Q: What does ωB97M-V//ωB97X-D3(BJ) give for cleavage of free ReCl3⁺ into ReCl2 and Cl with the charge retained on the Cl fragment (remark: not checked against measurements)?
A: The energy of dissociation at 0 K is 7.98 eV.

Q: What does RPBE//r²SCAN+rVV10 give for the reaction C2H3O2* + H2O → AcOH + OH* at a full inhibitor layer of acetic acid (bound by AcOH → C2H3O2* + ½ H2; 7.6 per nm²) on bare Ru(0001) (1.57 nm² cell) (remark: r2SCAN+rVV10 missed its lab check on layers' densities and losses)?
A: The saddle-point energy relative to the isolated reactants is 1.77 eV, the reaction energy from the separated reactants to the adsorbed products is 1.64 eV, the reaction energy from the separated reactants to the separated products is 0.39 eV and the energy cost of desorbing the volatile by-product is -1.25 eV.

Q: What does r²SCAN-D4//ωB97X-D3(BJ) give for the gas-phase dissociative electron attachment e⁻ + Si(OMe)3(O2CH) → Si(OMe)3 + O2CH⁻ (remark: not checked against measurements)?
A: The minimum energy thermochemically required for the reaction at 0 K is 1.84 eV.

Task: estimate the PBEsol on r²SCAN+rVV10 geometries result for a free-standing (110) slab of tetragonal (P42/nmc) ZrO2 with 2 cation layers (indexed on a 3.6 × 3.6 × 5.2 Å cell, in-plane lattice relaxed, with areas as cut, bare, held to its symmetry) (remark: not checked against measurements; the film left that phase as it relaxed, and what it became depends on the search).
Answer: surface excess energy per unit area relative to the parent crystal, averaged over both sides 2.068 J/m^2, ΔE vs. bulk monoclinic (P21/c) 1785.7 meV per cation and size of the vacuum-level shift from one face to the other 0.00 eV

Q: What does r²SCAN give for O vacancy close to the Si(001)/SiO2 interface (0.0 Å into the Si from interface 1, total charge 0, reaction: Si-Si + HF → Si-F + H-Si) (remark: one path at one site in one model; an end point may not be fully relaxed; the path dips below its end; not checked against measurements)?
A: The formation energy of the final state from the neutral site and gas-phase HF is -0.28 eV.

Task: estimate the HSE06 on r²SCAN geometries result for an O atom (bonded to 2 Ga and 1 Zn; 2.79 Å from the defect) at an O vacancy holding one H (charge +1; as H on metal; the missing O was bonded to 3 Ga; nearest metals Ga at 1.9 Å, Ga at 2.4 Å, Ga at 2.6 Å, Ga at 3.0 Å and Zn at 3.3 Å) in amorphous Ga-Zn oxide (Ga:Zn = 2:1) (remark: such values missed their lab check; a learned potential made the glass; includes a lasting rearrangement of the glass).
Answer: ¹⁷O QCC (C_Q) -4.41 MHz

Task: estimate the HSE06 result for interstitial Pd (Pd_i) in α-silicon nitride (remark: a lower state may be missing; less sure for a partly filled d or f shell; the host's gap may be too narrow; this method missed its lab check).
Answer: (1+/0) thermodynamic transition level above the valence band edge 2.10 eV, (1+/0) thermodynamic transition level below the conduction band edge 4.04 eV, (0/2-) thermodynamic transition level above the valence band edge 5.31 eV and (0/2-) thermodynamic transition level below the conduction band edge 0.82 eV

Q: What does rev-vdW-DF2//r²SCAN+rVV10 give for the reaction N-H* + MoCp2H2 → N-MoH(C5H5)2* + H2 (MoCp2H2 = bis(cyclopentadienyl)dihydridomolybdenum) on AlN(0001) surface terminated by NH2 on three quarters of the top Al and by NH3 on the remaining quarter (1.00 nm² cell) (remark: r2SCAN+rVV10 missed its lab check on barriers; a higher saddle may lie on the way; the polar slab has an unscreened field)?
A: The reaction barrier from the adsorbed state is 3.57 eV and the saddle-point energy relative to the isolated reactants is 2.97 eV.

Q: What does rev-vdW-DF2 give for the band of the Al-O stretch of OH bonded to two Al (mixed with the motion of the slab's own bonds; one mode per cell) at the reacting site after the step O-H* + SiMe2(NMe2)2 → O-SiMe2(NMe2)* + HNMe2 on α-Al2O3(0001) (hydroxylated, bridging OH: 15.3 nm⁻²) (1.4 nm² cell) (remark: not checked against measurements; the product may have lower forms; less sure, as it couples to atoms that were held)?
A: The out-of-plane IR intensity per cell is 24 km/mol.

Q: What does DD-r²SCAN give for a substitutional Se dopant (SeSi) in diamond cubic silicon (Fd-3m) (in its lowest form at each charge)?
A: The relaxation volume at charge +1, Fermi level at the top of the valence band is 5.4 Å3, the relaxation volume at charge +1, Fermi level at the bottom of the conduction band is 2.7 Å3, the change in formation energy per unit tensile biaxial strain in the (001) plane for charge state +1 with the Fermi level at the valence band maximum is -42 meV/% and the slope of defect formation energy vs. tensile strain, uniaxial stress along [110], charge +1, Fermi level at the valence band edge is -20 meV/%.

Task: estimate the ωB97X-D3(BJ) result for the transition state of the gas-phase abstraction Ru(C6H6)(chd) + H → Ru(cyclo[CH2CHCHCHCHCH])(C6H6) + H2 (doublet path; chd: 1,3-cyclohexadiene).
Answer: length of the breaking C–H bond 1.29 Å, order of the breaking carbon-hydrogen bond from Mayer analysis 0.55, H···H distance (forming bond) 1.00 Å and Mayer bond order for the newly forming hydrogen–hydrogen bond 0.40

Q: What does harmonic transition-state theory on r²SCAN+rVV10//rev-vdW-DF2 give for the reaction CHOH* → CH* + OH* on Al-terminated Al3Ti(110) (remark: the same calculation in rev-vdW-DF2 missed its lab check on barriers)?
A: The lg(k_fwd/s⁻¹) at 200 °C is 12.7, the lg(k_fwd/s⁻¹) at 300 °C is 12.8, the lg(k_fwd/s⁻¹) at 400 °C is 12.8 and the log10 of the backward rate constant in site⁻¹ s⁻¹ at 300 °C and unit coverages is -5.2.

Q: What does r²SCAN give for Sc at the Si position (ScSi) in α-quartz silica (remark: this charge state isn't settled)?
A: The shortest Sc–O separation, defect charge +2 is 1.90 Å, the off-center distance of the Sc dopant, charge state +2 is 1.87 Å, the shortest Sc–O separation, defect charge 0 is 1.90 Å, the off-center distance of the Sc dopant, charge state 0 is 0.39 Å, the shortest Sc–O separation, defect charge -1 is 1.94 Å and the off-center distance of the Sc dopant, charge state -1 is 0.19 Å.

Q: What does LAK on r²SCAN geometries give for an O atom (bonded to 2 In and 1 Ga; 3.74 Å from the defect) at interstitial H (charge +1; as a hydroxyl; nearest metals In at 2.3 Å, Zn at 2.4 Å, Zn at 2.4 Å, Ga at 2.7 Å and In at 2.8 Å) in a-InGaZnO4 (cooling rate 3 K/ps) (remark: such values missed their lab check; a learned potential made the glass; includes a lasting rearrangement of the glass)?
A: The ¹⁷O QCC (C_Q) is 3.61 MHz.

Task: estimate the HSE06 (relaxed in HSE06) result for interstitial O in amorphous In-Ga-Zn oxide (In:Ga:Zn = 1:4:1) (at a site where it rests at charge 0 as a peroxide ion, with O bonded to Ga at 1.85 Å, and O bonded to Ga at 1.87 Å, Ga at 2.26 Å) (remark: a learned potential made the glass; not checked against measurements, and a related check on crystals missed; the RPA puts such levels lower in energy; one site in one model; includes a lasting rearrangement of the glass).
Answer: (0/2-) thermodynamic transition level below the conduction band edge 1.44 eV

Q: What does HSE06 give for Ni at the Hf position (NiHf) in m-hafnium oxide (charge -1, spin 1/2, about C1 symmetry, nucleus: O with 3 Hf at 2.13 to 2.30 Å and 1 Ni at 2.22 Å, 2.22 Å from the atom with the most spin) (remark: the ground state is unsure)?
A: The ¹⁷O principal hyperfine coupling constant (smallest in magnitude) is -5.05 MHz, the intermediate-magnitude principal value of the ¹⁷O hyperfine tensor is -8.56 MHz, the largest-magnitude principal value of the ¹⁷O hyperfine tensor is -9.50 MHz and the core-polarization contribution to the ¹⁷O isotropic hyperfine coupling constant is -1.70 MHz.

Q: What does r²SCAN-D4//ωB97X-D3(BJ) give for the reactant-side complex (gas-phase protolysis, Ga(CH3)3 + N2H4 → Ga(NH2NH)(CH3)2 + CH4) (singlet) (remark: not checked against measurements)?
A: The relative enthalpy at 298 K (vs. separated reactants) is -80.5 kJ mol⁻¹.

Q: What does r²SCAN+rVV10 give for ZrCl4 adsorbed on monolayer WSe2 (freestanding) (coverage 0.66 per nm², intact)?
A: The Bader net charge on the adsorbed molecule or its fragments is -0.02 e and the adsorption-induced vacuum level shift is 0.08 eV.

Task: estimate the PBEsol on r²SCAN geometries result for dissolved Na in CuAl2 (I4/mcm) (rich limits set by the pure elements or spontaneous vacancies, ignoring other compounds) (remark: the same calculation in r2SCAN missed its lab check; this route is in doubt).
Answer: equilibrium Ea for Al-vacancy-assisted diffusion from the ground-state site, Cu-rich 1.68 eV and Al-rich equilibrium activation enthalpy of diffusion via V_Al, with its most stable site as the zero of energy 1.94 eV

Task: estimate the LDA result for non-polar orthorhombic (Pbcn) HfO2 with Zr on 25% of the cation sites, with the dopants filling adjacent cation planes in turn, normal to the polar phase's c axis (stress-free, Hf24Zr8O64 cell).
Answer: shortest pseudocubic lattice parameter 4.907 Å, intermediate pseudocubic lattice parameter 5.146 Å and largest of the three pseudocubic cell lengths 5.630 Å

Task: estimate the ωB97M-V/SMD//B3LYP-D4 result for Si-Si oxidation in Si(SiH3)2(OH)-SiH3 (Si cluster model) by aqueous H2O2 + HCl (3 further explicit waters, etchant at 1 mol/L, its parts already together, multistep oxidation) (remark: this method missed its lab check; the change with temperature is unreliable).
Answer: ΔG‡(80 °C, largest rise from reactants or any earlier minimum) 126.9 kJ mol⁻¹ and log10 of the per-bond transition state theory rate in s⁻¹ at 80 °C with 1 M preformed etchant complex -5.9

Q: What does scalar-relativistic Hartree-Fock give for the Li–Br pair (neutral atoms, isolated) (lowest electronic state found, relative to the separate atoms) (remark: not checked against measurements)?
A: The pair potential V(r) at r = 0.1 Å is 7371.9 eV, the pair potential V(r) at r = 0.125 Å is 5121.7 eV, the pair potential V(r) at r = 0.15 Å is 3711.0 eV, the pair potential V(r) at r = 0.2 Å is 2119.5 eV, the pair potential V(r) at r = 0.25 Å is 1326.0 eV and the pair potential V(r) at r = 0.3 Å is 895.3 eV.

Task: estimate the RPBE ΔSCF on r²SCAN+rVV10 geometries result for a surface Si atom (bonded to 4 Ni and Si, and to Sn of the adsorbate; 0.1 Å above the adsorbate-free surface's top heavy atom) beside reacted SnCl4 (split into Cl2Sn (on Ni and Si) and 2 × Cl (on Si)) on bare Pnma-NiSi(010) (shortest cell edge along b) (coverage 0.89 per nm²) (remark: its lab check passed, but had no case like this; the thin slab distorts; the surface is metastable, as it has a lower form; other products may be lower).
Answer: EB(Si 2p3/2) (EF = 0, calibrated to one experimental line) 99.02 eV and silicon 2p3/2 core-electron binding energy shift (ΔCEBE) from the same level in the substrate -0.66 eV

Q: What does LAK on r²SCAN geometries give for an O atom (neighbours Zn at 1.99 Å (which has 4 O), Zn at 2.01 Å (4 O), In at 2.13 Å (6 O), In at 2.24 Å (5 O); 3.48 Å from the defect) at an O vacancy holding one H (charge 0; as H on metal; the missing O was bonded to 2 In, 1 Ga and 1 Zn; nearest metals In at 1.7 Å, In at 1.8 Å, Ga at 2.5 Å, Zn at 2.6 Å and Zn at 3.2 Å) in amorphous mixed oxide of indium, gallium and zinc in the atomic proportions 2:1:3 (remark: a learned potential made the glass; this form is never the stable one in HSE06)?
A: The integrated s spin density within the atom's PAW sphere is 0.003 electrons and the p component of the local spin magnetization in the PAW sphere is 0.049 electrons.

Task: estimate the transition-state theory on r²SCAN+rVV10 (no better than guessing on published processes) result for the initial uptake of MoO2Cl2 after the inhibitor (dimethylamino)trimethylsilane (100 Pa; a full layer wherever it stays) on bare Mo(110) versus α-cristobalite SiO2(101) with 4.9 single silanols per nm² (precursor at 10 Pa) (remark: this method missed its lab check on sticking probabilities; first steps on ideal surfaces, not a film's selectivity; this approach missed its lab check on selectivity; uptake on Mo(110) may be too high; uptake on hydroxylated cristobalite may be too high).
Answer: log10 of the uptake rate on Mo(110) over that on hydroxylated cristobalite (250 °C) 11.3, log10 of the uptake rate on Mo(110) over that on hydroxylated cristobalite (400 °C) 10.1 and log10 of the uptake rate on Mo(110) over that on hydroxylated cristobalite (550 °C) 9.3

Q: What does r²SCAN on r²SCAN+rVV10 geometries give for an N atom (in C9H24HfN3; bonded to 2 C and Hf) of the adsorbed product of the step O-H* + Hf(NEtMe)4 → O-Hf(NEtMe)3* + HNEtMe on hydroxylated bixbyite In2O3(111), with 3.4 bridging OH per nm² (coverage 0.56 per nm²) (remark: the product may have lower forms)?
A: The atoms-in-molecules (AIM) charge on N in the ground state is -1.28 e, the Bader charge on N in the core-hole state, including the charge of the hole is -1.20 e and the screening electrons gained by the adsorbate with the core hole (Bader count, which overstates charge transfer) is 0.21.

Task: estimate the r²SCAN-D4//ωB97X-D3(BJ) result for the gas-phase dissociative ionization e⁻ + Si(NH2)(NMe2)2 → Si(NH2)(NMe2)⁺ + NMe2 + 2 e⁻ (remark: not checked against measurements).
Answer: minimum energy thermochemically required for the reaction at 0 K 9.53 eV

Q: What does RPBE ΔSCF on r²SCAN+rVV10 geometries give for a surface W atom (bonded to H and 10 W, and to Ge of the adsorbate; level with the adsorbate-free surface's top heavy atom; one of 3 alike) beside reacted GeH4 (split into GeH (on W) and 3 × H (on W)) on clean W(110) (coverage 0.88 per nm²) (remark: its lab check passed, but had no case like this; other products may be lower)?
A: The EB(W 4f7/2) (EF = 0, calibrated to one experimental line) is 31.17 eV and the tungsten 4f7/2 core-electron binding energy shift (ΔCEBE) from the same level in the substrate is -0.22 eV.

Q: What does HSE06 on r²SCAN geometries give for an O atom (bonded to 2 In and 2 Ga; 2.91 Å from the defect) at interstitial H (charge -1; as a hydroxyl; nearest metals Ga at 2.4 Å, Ga at 2.4 Å, Ga at 2.6 Å, In at 2.9 Å and In at 3.1 Å) in amorphous ternary oxide containing indium and gallium in a mole ratio of 1 to 1 (remark: such values missed their lab check; a learned potential made the glass; it may ionize in a larger cell; metals trap two of the electrons, and in HSE06 such forms are almost never as stable as charge +1; includes a lasting rearrangement of the glass)?
A: The ¹⁷O QCC (C_Q) is 2.97 MHz.

Q: What does r²SCAN+rVV10 give for antipolar orthorhombic (Pbca) Hf0.5Zr0.5O2 with Ga on 3.12% of the cation sites and Ta on 3.12% of the cation sites (stress-free, one quasi-random Hf15Zr15GaTaO64 cell) (remark: not checked against measurements)?
A: The relative energy (polar Pca2_1 phase = 0) is -12.4 meV per formula unit.

Q: What does ωB97M-V/SMD//B3LYP-D4 with 12 explicit outer waters give for aqueous [Zn(SO4)(H2O)5] (octahedral, singlet, ligand bound by 1 sulfuryl O; ligand, in any protonation state: sulfate)?
A: The net IAO charge on the outer-sphere waters is 0.15 e.

Q: What does a collision-limit estimate on r²SCAN-D4//PBE0-D3(BJ) give for the gas-phase reaction Ir(acac)3 → Ir(acac)2 + acac (acac: acetylacetonato) (remark: not checked against measurements)?
A: The log10 k∞ (s⁻¹), upper bound, 200 °C is -12.6, the log10 k∞ (s⁻¹), upper bound, 300 °C is -6.4 and the log10 k∞ (s⁻¹), upper bound, 400 °C is -2.2.